tetragonal Ti-Nb-Mn compound TiNb2Mn3 (space group P4/mmm), +1% uniaxial strain along [100], other dimensions held | DFT (r2SCAN) | magnetic moment: 0.09 μB per atom
A15 Fe (space group Pm-3n) | DFT (r2SCAN) | magnetic moment: 2.68 μB per atom; vs lab value: Fe (Im-3m): saturation moment per atom = 2.22 μB (from saturation magnetisation)
rhombohedral SrCoF6 (strontium cobalt fluoride) (space group R-3m), +2.25% uniaxial strain along [1-100] | LDA+U | magnetic moment: 0.62 μB per atom
CsCoS2 (space group Immm), -3.6% uniaxial strain along [001] | TM (remark: doubtful: the cells may be in different spin or electronic states, so their differences needn't come from the stated change) | magnetic moment: 0.20 μB per atom
inverse Heusler Fe2CoGa | DFT (r2SCAN) | magnetic moment: 1.60 μB per atom; vs lab value: Fe2CoGa (L2_1, Fm-3m): saturation moment per atom = 1.27 μB
MnFe2Pt (space group R-3m) | HISS (remark: not the ground state) | magnetic moment: 2.73 μB per atom
orthorhombic Hf2CrN3 (hafnium chromium nitride) (space group Immm) | r²SCAN+rVV10 | magnetic moment: 0.43 μB per atom
rhombohedral InFeB2O6 (space group R-3), +2% uniaxial strain along [11-20] | ωB97X (remark: not the ground state) | magnetic moment: 0.50 μB per atom
paramontroseite VO2 (space group Pnma), +2.4% biaxial strain in the (010) plane | r²SCAN+rVV10 | magnetic moment: 0.33 μB per atom
HfTi2Au9 (space group P-3m1) | DFT (PBEsol) | magnetic moment: 0.29 μB per atom
tetragonal V-Pd-Pt compound VPd2Pt (space group P4/mmm), -1.6% biaxial strain in the (100) plane | r²SCAN+SOC | magnetic moment: 0.34 μB per atom
SnMoGe2 (space group Pmc21), on the lattice of SnPbGe2 | AM05 | magnetic moment: 0.16 μB per atom
orthorhombic Cu2CdVS2Se2 (space group Fmm2) | WC | magnetic moment: 0.12 μB per atom
orthorhombic Tb2MnCo3Si4 (terbium manganese cobalt silicide) (space group C222) | DFT (PBEsol) | magnetic moment: 1.19 μB per atom
tetragonal FeN (iron nitride) (space group I4/mmm) | DFT-LDA | magnetic moment: 0.00 μB per atom
LaFeF6 (space group Fm-3m), -0.8% biaxial strain in the (110) plane | CAM-B3LYP | magnetic moment: 0.62 μB per atom
ScMn2Si2 (space group I4/mmm) | DFT (r2SCAN) | magnetic moment: 0.89 μB per atom
SrZrCo2 (space group P4/mmm) | HSE12s | magnetic moment: 0.57 μB per atom
cubic FeOsRhGe (iron osmium rhodium germanide) (space group F-43m) | DFT (r2SCAN) | magnetic moment: 1.10 μB per atom
Co2Fe (space group C2/c), -1.2% uniaxial strain along [010] | DFT (r2SCAN) | magnetic moment: 2.04 μB per atom
tetragonal Mn-Co-Zn compound Mn2CoZn (space group P4mm), -1.5% biaxial strain in the (100) plane | rev-vdW-DF2 | magnetic moment: 1.61 μB per atom
TiFe3CoAu (space group R3m) | DFT (PBEsol) (remark: doubtful) | magnetic moment: 1.05 μB per atom
Ca2MnO3 (space group Immm), on the lattice of Ca2CuO3 | DFT (PBEsol) | magnetic moment: 0.53 μB per atom
V2FeNi9 (space group Immm) | DFT (PBEsol) | magnetic moment: 0.30 μB per atom
FeSi-type MnSi, +2.25% biaxial strain in the (001) plane | DFT (r2SCAN) | magnetic moment: 1.03 μB per atom; vs lab value: unstrained MnSi (P213): saturation moment per atom = 0.2 μB (below Curie temperature)
HfFe5 (space group F-43m), at 5 GPa | DFT (PBEsol) | magnetic moment: 1.61 μB per atom
cubic Hf-Ru-Co-Zn compound HfRuCoZn (space group F-43m), on the lattice of HfRuCoAl | PBEsol+SOC | magnetic moment: 0.00 μB per atom
MnTe2 (space group P-3m1) | LDA (VWN) | magnetic moment: 1.02 μB per atom
cubic Ti-Co-In compound TiCo2In (space group Fm-3m) | PBEsol+SOC | magnetic moment: 0.26 μB per atom
tetragonal Nb-Mo-Cu compound NbMoCu6 (space group P4/mmm), on the lattice of NbMoAl6 | PBEsol+SOC | magnetic moment: 0.24 μB per atom
tetragonal Mn-Pb compound Mn3Pb (space group P4mm), on the lattice of Mn3Sn | DFT-LDA | magnetic moment: 0.00 μB per atom
tetragonal CaFe2Si2 (calcium iron silicide) (space group I4/mmm), +1% uniaxial strain along [100] | hybrid DFT (HSE06) | magnetic moment: 1.12 μB per atom